{"compound": "AuRh7", "space_group": "Fm-3m", "method": "HSE12", "bulk modulus [GPa]": 270}
{"compound": "InRuZrSc", "space_group": "P4mm, no. 99", "method": "PET-MAD-S 1.6 (machine-learned potential)", "bulk modulus [GPa]": 80}
{"compound": "CaMg5Se6", "space_group": "C2/m", "method": "DFT-PBEsol", "bulk modulus [GPa]": 62}
{"compound": "C26H12F6P2S4", "space_group": "P-1, no. 2", "method": "r2SCAN+D3(BJ)", "bulk modulus [GPa]": 12}
{"compound": "Tl2HCl", "space_group": "P4/mmm, no. 123", "method": "DFT-PBEsol", "bulk modulus [GPa]": 23}
{"compound": "In2BiAs", "space_group": "P-4m2", "system": "on the lattice of In2BiSb", "method": "DFT-r2SCAN", "bulk modulus [GPa]": 26}
{"compound": "cubic SnCsCl3", "space_group": "Pm-3m, no. 221", "method": "DFT-r2SCAN", "bulk modulus [GPa]": 26}
{"compound": "Au2Li2Mg6Ba", "space_group": "Amm2, no. 38", "method": "PET-OMAD-S (machine-learned potential)", "bulk modulus [GPa]": 34}
{"compound": "PtMnSe4", "space_group": "C2/m, no. 12", "method": "BEEF-vdW", "remark": "doubtful: it relaxed to a cell whose proportions differ from the given one's by over 8%", "bulk modulus [GPa]": 18}
{"compound": "AuVZr2", "space_group": "P4/mmm, no. 123", "method": "DFT-PBEsol", "bulk modulus [GPa]": 140}
{"compound": "Ga4Al3N4As3", "space_group": "R3m", "method": "PET-OMAD-S (machine-learned potential)", "bulk modulus [GPa]": 102}
{"compound": "InScPo2", "space_group": "P-3m1, no. 164", "method": "SG4", "bulk modulus [GPa]": 36}